With LDA, we obtain for rhombohedral gallium aluminum oxide (GaAl3O6) (R-3, no. 148) (R-3-ordered, unlike-pair fraction 12%) (remark: doubtful: it includes the strain energy of another functional's geometry) an energy relative to the R3 order of 5.068 meV/atom.